Simulation summary

anatase TiO2 with 4 interstitial H and 1 Ti vacancy in 8 formula units, lowest arrangement found, stress-free, space group P1, the ideal anatase cell's axes a ≤ b by DFT (PBEsol) (remark: not checked against measurements; includes local shifts around the defects) -> average Ti polar off-centering along a 0.005 Å, average polar displacement of Ti along b 0.022 Å, average c-axis polar displacement of titanium atoms 0.022 Å, ionic polarisation (point-charge model, formal valences) 4.4 μC cm⁻²
amorphous In-Ga-Zn oxide (In:Ga:Zn = 1:1:4), O atom (bonded to 1 Ga and 3 Zn; 3.27 Å from the defect) at an O vacancy (charge 0; the missing O was bonded to 4 Zn; nearest metals Zn at 1.7 Å, Zn at 1.8 Å, Zn at 2.0 Å, Zn at 2.1 Å and Zn at 2.8 Å) by HSE06 on r2SCAN geometries (remark: such values missed their lab check; a learned potential made the glass) -> ¹⁷O quadrupole coupling constant (C_Q) 2.64 MHz
vacant O site near the interface of the HfO2/SiO2 stack on the (001) face of Si, 1.1 Å into the amorphous HfO2 from interface 2, the first interface of SiO2 with HfO2, total charge +1, reaction: H in the O vacancy → the vacancy + H on a nearby anion by HSE06 + transition-state theory with a kT/h prefactor (remark: one path at one site in one model; the products have a lower arrangement; not checked against measurements) -> log10(k_rev/s⁻¹) with zero-point energy correction at 125 °C 8.1, log10(k_rev/s⁻¹) with zero-point energy correction at 400 °C 10.3
the gas-phase dissociation ZnF(NH2) → ZnF + NH2 by r2SCAN-D4//ωB97X-D3(BJ) (remark: not checked against measurements) -> bond strength (BDE, 0 K) 3.35 eV